DFT results

ordered HgS$_{0.125}$Se$_{0.375}$Te$_{0.5}$ [C2/m] by GGA-PBEsol -> enthalpy of formation -0.07 eV/atom
t-O$_{2}$Zr by LDA -> enthalpy of formation -3.88 eV/atom; vs observed: O2Zr (phase not stated): formation enthalpy -258.2 kcal/mol (298 K)
Co2Cu [I4/mmm] by MACE-MPA-0 (machine-learned potential) -> enthalpy of formation 0.11 eV/atom
InGa4AlP6 [P3m1] by MACE-MPA-0 (machine-learned potential) -> enthalpy of formation -0.41 eV/atom
Mo3SSe2Te3, sheet by GGA-PBEsol (remark: doubtful: it includes the strain energy of another functional's geometry) -> enthalpy of formation -0.33 eV/atom
ordered MgS$_{0.4}$Se$_{0.4}$Te$_{0.2}$ [I4mm] by GGA-PBE (remark: doubtful: it includes the strain energy of another functional's geometry) -> enthalpy of formation -1.21 eV/atom
AuNaSe [P4/nmm] by GGA-PBEsol -> enthalpy of formation -0.43 eV/atom
NiSi$_{4}$Ti$_{2}$W [Pm] by PET-OMat-S (machine-learned potential) -> enthalpy of formation -0.39 eV/atom
AlC$_{2}$Mn$_{2}$ [Cmmm] by r²SCAN (remark: doubtful: it includes the strain energy of another functional's geometry) -> enthalpy of formation 0.52 eV/atom
Ba3ZrTi2S9 [P4mm] by GGA-PBEsol -> enthalpy of formation -1.75 eV/atom
InGaTe2 [R-3m] by GGA-PBEsol -> enthalpy of formation -0.28 eV/atom
Zr4Si3Ge [P2/m] by TPSS (remark: doubtful: it includes the strain energy of another functional's geometry) -> enthalpy of formation -0.63 eV/atom
LaTe$_{2}$ [P6$_{3}$/mmc] by r²SCAN+D3(BJ) -> enthalpy of formation -1.24 eV/atom
ordered Mg$_{0.5}$Cd$_{0.5}$Se$_{0.5}$Te$_{0.5}$ [Pmm2] by MS2 -> enthalpy of formation -0.80 eV/atom
O$_{4}$Sc$_{4}$SeTe [Cmmm] by LAK (remark: doubtful: it includes the strain energy of another functional's geometry) -> enthalpy of formation -3.03 eV/atom
ordered GaAs$_{0.6}$Sb$_{0.4}$ [R3m] by GGA-PBE -> enthalpy of formation -0.24 eV/atom